When Si on In's site next to a vacancy of In in zinc-blende InP (F-43m) (charge -1, spin 1/2, about C1 symmetry, nucleus: P with 4 In at 2.56 to 2.57 Å, 4.09 Å from the atom with the most spin) is calculated with HSE06 (remark: the isotropic part lacks core polarization), the ³¹P HFC A$_{xx}$ (principal value of smallest magnitude) is 16.2 MHz, the median-magnitude eigenvalue of A(³¹P) is 16.8 MHz and the strongest principal phosphorus-31 hyperfine coupling is 62.2 MHz.
We ran HSE06 on Ti on Ga's site in zinc-blende GaP (F-43m) (charge 0, spin 1/2, about D2 symmetry, nucleus: P with 4 Ga at 2.35 to 2.36 Å, 5.97 Å from the atom with the most spin, mean of 4 alike) (remark: the isotropic part lacks core polarization) and found that its ³¹P HFC A$_{xx}$ (principal value of smallest magnitude) is 2.24 MHz, its median-magnitude eigenvalue of A(³¹P) is 2.34 MHz and its strongest principal phosphorus-31 hyperfine coupling is 3.57 MHz.
We ran HSE06 on the fluorine–phosphorus complex ($\mathrm{F_{O}}$–$\mathrm{P_{Si}}$) in hafnon (HfSiO$_{4}$) (charge -1, spin 1/2, about C1 symmetry, nucleus: P with 3 O at 1.66 to 1.78 Å and 1 Si at 2.45 Å, part of the defect and with the most spin) (remark: this charge is never the stable one; the isotropic part lacks core polarization) and found that its ³¹P HFC A$_{xx}$ (principal value of smallest magnitude) is 1549 MHz, its median-magnitude eigenvalue of A(³¹P) is 1578 MHz and its strongest principal phosphorus-31 hyperfine coupling is 2130 MHz.